crystal  space group  system  functional  nearest-neighbour Pt–As distance, charge state 0 [Å]  distance of the Pt atom from the lattice site, charge 0 [Å]
Al4Sb3As  P-43m  Pt on Al's site, an ordered alloy  r²SCAN+rVV10  2.44  0.23